DFT results

With DFT-HSE06, we obtain for Nb_Hf in monoclinic hafnium dioxide (q = +1) a distance from Nb to O (the 5th nearest O) of 2.07 Å, a stretching force constant between Nb and O (the 5th nearest O) of 4.0 eV/Å², a distance from Nb to O (the 6th nearest O) of 2.18 Å, a stretching force constant between Nb and O (the 6th nearest O) of 0.8 eV/Å², a distance from Nb to O (the 7th nearest O) of 2.23 Å and a stretching force constant between Nb and O (the 7th nearest O) of -2.2 eV/Å².
Calculations on Co_N in tantalum heminitride (P-31m, no. 162) (lowest-energy inequivalent site) with DFT-r2SCAN yield a Bader charge of Co of -1.72 e, a magnetic moment of Co of 0.0 μB, a relaxation volume of 11.6 Å³ and a shortest Co-Ta distance of 2.32 Å.
Calculations on aniline adsorbed on amorphous SiO2 with 4.1 F per nm² (not dissociated, surface concentration 0.69E14 cm-2) with r2SCAN+rVV10 (remark: one small patch, and a learned potential made the glass; the surface is metastable, as it has a lower form) yield a deformation energy of the surface of 0.03 eV, a deformation energy of the adsorbate of 0.01 eV, an interaction energy of the deformed adsorbate and surface of -0.74 eV and a nonlocal dispersion term of the adsorption energy of -0.49 eV.
Calculations on one Cl atom replacing one O atom in a-InGaZnO4 at a reduced density of 5.24 g/cm³ (O site originally coordinated by two Ga at 1.81 and 1.86 Å and one Zn at 2.00 Å) with DD-PBE0 (remark: a learned potential made the glass; not checked against measurements; one site in one model; the ion has left its site, so it's more like an interstitial near a neutral vacancy) yield a transition level below conduction band (+1/-1) of -0.04 eV.
With RPBE, we obtain for an As dangling bond backed by one As atom, one Ga atom and one In atom near the Al2O3 interface with the As-terminated (001) face of In0.5Ga0.5As (1.4 Å into the In0.5Ga0.5As from interface 2, the lower As-terminated (001) face of In0.5Ga0.5As against Al2O3, total charge 0, reaction: As-H → bare As + H on a nearby anion) (remark: one path at one site in one model; not checked against measurements) a forward barrier of 0.56 eV, a reverse barrier of 0.10 eV and a reaction energy (final less initial state) of 0.47 eV.
Calculations on the reaction [C4H10O3P]H* + MoCl5 → [C4H10O3P]MoCl4* + HCl at a full inhibitor layer of butylphosphonic acid (bound by BuPO3H2 + OH* → PC4H10O3* + H2O; 4.5 per nm²), less one molecule per cell, on hydroxylated m-ZrO2(-111) slab carrying 4.5 bridging OH per nm² (supercell area of 1.33 nm²) with r2SCAN+rVV10 (remark: not checked against measurements; an unconfirmed saddle; the reference layer relaxed to a lower form) yield a transition-state energy (relative to the separated reactants) of 0.25 eV and an activation barrier (from the adsorbed state) of 0.94 eV.
Calculations on MoO2Br2* on H-precovered Mo(321), 10.8 H nm⁻² (A = 1.11 nm²) with r2SCAN+rVV10//rev-vdW-DF2 (remark: the same calculation in rev-vdW-DF2 missed its lab check on clean surfaces; it may split as it lands; a ligand has nearly left the adsorbed molecule) yield an adsorption energy (negative if bound) of -5.62 eV.
Calculations on a C atom (in CH3; bonded to 3 H, and to 3 Ru of the surface) of the adsorbed product of the step SiMe3* → SiMe2* + Me* (earlier: SiMe3(NMe2) dissociates at its bond to NMe2) on bare Ru(0001) surface (coverage = 0.99/nm2) with r2SCAN on r2SCAN+rVV10 geometries (remark: the product may have lower forms) yield a Bader charge of C (ground state) of -0.42 e, a Bader charge of C (with the core hole, counting its charge) of -1.20 e and an adsorbate's gain of Bader electrons with the core hole (which overstates the charge transfer) of 0.74.
With LAK + Landauer transport, we obtain for P-doped Σ5 (310)[001] symmetric tilt grain boundary in fcc Cu (substitutional solute on the Cu site, 2.47 atoms nm⁻²) (remark: the same calculation in r2SCAN missed its lab check on pure metals' clean boundaries; may not be converged) a specific resistance added to the clean boundary's of 0.207 fΩ m², a specific resistance of 0.364 fΩ m², a mean electron reflection probability of 29.3 % and a Landauer conductance per area of 0.8070 ×10¹⁵ S/m².
Calculations on the reaction SiN(CH3)2* → N(CH3)2* + Si* on Si-terminated NbSi2(10-12) with harmonic transition-state theory on RPBE//rev-vdW-DF2 (remark: a lower path, on which other bonds change too, may exist) yield a log10 of the forward rate constant in s⁻¹ (200 °C) of 0.0, a log10 of the forward rate constant in s⁻¹ (300 °C) of 2.1, a log10 of the forward rate constant in s⁻¹ (400 °C) of 3.6 and a log10 of the backward rate constant in s⁻¹ (300 °C, per site at unit coverages) of 5.9.
Calculations on the gas-phase dissociative ionization e⁻ + GeHEt2 → GeEt2⁺ + H + 2 e⁻ with r2SCAN-D4//ωB97X-D3(BJ) (remark: not checked against measurements) yield a thermochemical threshold energy at 0 K of 9.87 eV.
With PBEsol on r2SCAN geometries, we obtain for an isolated Mg atom dissolved in a-SiO2 (OH:Si = 1:6) (q = +2, midgap Fermi level, mean over the most stable site in each supercell) (remark: not checked against measurements; the glass is a bond-switching model) a solution energy (against bulk Mg) of -0.88 eV and a solution energy (against a free Mg atom) of -2.60 eV.
With optB88-vdW//rev-vdW-DF2, we obtain for a layer of surface-bound C atoms on (021)-oriented ZrSi2 with silicon termination (unit cell with c < a < b) (A = 0.92 nm²) (remark: not checked against measurements; the surface itself rearranges) a mean formation energy per adsorbate (8.7 per nm², against CH4(g) and H2(g)) of 1.85 eV, a mean formation energy per adsorbate (10.9 per nm², against CH4(g) and H2(g)) of 1.90 eV and a mean formation energy per adsorbate (12.0 per nm², against CH4(g) and H2(g)) of 2.05 eV.
With r2SCAN+rVV10, we obtain for the reaction Co* + H(Me2amd)(g) → Co(Me2amd)* + 0.5 H2(g) (Me2amd = N,N'-dimethylacetamidinate) at the added Co atom (originally bonded to 3 Co) on Co(0001) slab with an adatom (cell area 1.31 nm²) (remark: not checked against measurements; a state may be metastable) a reaction energy of the ligand's uptake of -1.79 eV.
With harmonic transition-state theory on optB88-vdW//rev-vdW-DF2, we obtain for CCCC(ads) → 2 C2(ads) on Al3Ta(110) with Al termination (remark: the same calculation in rev-vdW-DF2 missed its lab check on barriers) a log10 of the forward rate constant in s⁻¹ (200 °C) of 6.5, a log10 of the forward rate constant in s⁻¹ (300 °C) of 7.7 and a log10 of the forward rate constant in s⁻¹ (400 °C) of 8.6.
Calculations on Ru_i in wurtzite cadmium(II) selenide with DD-RSH-CAM (remark: a lower state may be missing; a further charge may be stable; this method missed its lab check) yield a lowest stable charge of 0.00 e.
With DFT (LDA), we obtain for Nb,N-codoped polar orthorhombic ZrO2 (Pca2₁) with Nb on 6.25% of cation sites and N on 3.12% of anion sites (fully relaxed, single Zr30Nb2O62N2 SQS) a mean static permittivity (at fixed strain) of 25.7, a static permittivity along the long axis a (at fixed strain) of 21.8, a static permittivity along b (at fixed strain) of 28.0 and a static permittivity along the polar axis c (at fixed strain) of 27.4.
Calculations on the reaction acac* → CH3C(O)CHC(CH2)O* + H* on Si-terminated PtSi(011) (axes b < a < c) (acac: acetylacetonate) with RPBE//rev-vdW-DF2 yield an activation barrier from the adsorbed reactant of 0.70 eV.
With PBE0-D3(BJ)//ωB97X-D3(BJ), we obtain for electron-impact cracking of NbI5 gas to NbI4⁺ + I + 2e⁻ (remark: not checked against measurements) a thermochemical threshold energy at 0 K of 8.57 eV.
Calculations on dissociation of adsorbed SiH2Br2 into SiHBr2* and H* on Si-terminated t-WSi2(112) (tetragonal) with RPBE//rev-vdW-DF2 (remark: the reactant is unbound in this method, so this means little) yield an activation barrier from the adsorbed reactant of 0.68 eV.
Calculations on Hf0.5Zr0.5O2:Ca (Pca2₁, 6.25% cation-site substitution, 3.12% of O sites vacant for charge balance) ((001) film, 0% biaxial strain, Hf15Zr15Ca2O62 SQS cell, single domain, axis 1 = long axis, axis 3 ∥ P (fluorite reference)) with r2SCAN+rVV10 (remark: not checked against measurements) yield an elastic constant C11 of 359 GPa, an elastic constant C22 of 371 GPa, an elastic constant C33 of 375 GPa, an elastic constant C23 of 127 GPa, an elastic constant C13 of 118 GPa and an elastic constant C12 of 147 GPa.
Calculations on W_i in 4H-carborundum (4H polytype, charge +3, spin 1/2, about Cs symmetry, nucleus: Si with 4 C at 1.83 to 1.99 Å and 1 W at 2.50 Å, 2.5 Å from the atom with the most spin, mean of 2 alike) with r2SCAN on HSE06 geometries yield a net spin on the atom (in its Voronoi cell) of 0.024 electrons.
Calculations on the reaction H* → H(g) (desorption of a radical) at a surface P atom on H-covered 2×2 GaP(001) surface (one H adsorbed on each dimer, 1.18 nm² slab cell) with r2SCAN+rVV10 (remark: not checked against measurements) yield a desorption energy of 3.41 eV.
Calculations on the reaction CH3OH* → CH2OH* + H* on Mo/N-terminated β-Mo2N(001) with harmonic transition-state theory on optB88-vdW//rev-vdW-DF2 (remark: the same calculation in rev-vdW-DF2 missed its lab check on barriers) yield a log10 of the forward rate constant in s⁻¹ (200 °C) of 3.8, a log10 of the forward rate constant in s⁻¹ (300 °C) of 5.2, a log10 of the forward rate constant in s⁻¹ (400 °C) of 6.2 and a log10 of the reaction probability per collision from the gas (300 °C) of -2.5.